Calculated properties

Compound, Space group, Case, Functional, θ_D^el [K]
ordered Al0.5Ga0.5Sb0.25As0.75, No. 160, -, SevenNet-0+D3(BJ) (machine-learned potential), 255.4
AlGaP2, P-4m2, 3 + 3 superlattice, MACE-MPA-0+D3(BJ) (machine-learned potential), 437.4